DFT results

[r²SCAN] amorphous InGaO_x (In/Ga = 1/2), Ga atom (bonded to 5 O; 2.79 Å from the defect) at an O vacancy with one H 2.7 Å away (charge -1; as H on metal; the missing O was bonded to 1 In and 2 Ga; the metals nearest to the vacant site are Ga at 0.8 Å, In at 2.3 Å, Ga at 2.8 Å, Ga at 3.2 Å and Ga at 3.5 Å) (remark: not checked against measurements; a learned potential made the glass; metals trap two of the electrons, and in HSE06 such forms are almost never as stable as charge +1; without the cell's charged background, about 0.2 eV higher per unit of positive charge; with the core hole its sign may differ): initial-state Ga 1s core-level shift (CLS) from the mean Ga binding energy in the defect-free film = -0.16 eV, initial-state Ga 1s core-level shift (CLS) from the same atom's binding energy in the pristine structure = 0.15 eV
[r²SCAN] amorphous InGaZnO_x (In/Ga/Zn molar ratio 1/4/1), Ga atom (neighbours O at 1.81, 1.85, 1.90 and 2.02 Å; nearest metal Ga at 3.15 Å; 1.64 Å from the defect) at an O vacancy (charge +2; the missing O was bonded to 3 Ga; nearest metals Ga at 1.6 Å, Ga at 2.3 Å, Ga at 3.0 Å, Ga at 3.2 Å and Ga at 3.3 Å) (remark: not checked against measurements; a learned potential made the glass; includes a lasting rearrangement of the glass; without the cell's charged background, about 0.2 eV higher per unit of positive charge; with the core hole its sign may differ): initial-state Ga 1s core-level shift (CLS) from the mean Ga binding energy in the defect-free film = 0.42 eV, initial-state Ga 1s core-level shift (CLS) from the same atom's binding energy in the pristine structure = 0.36 eV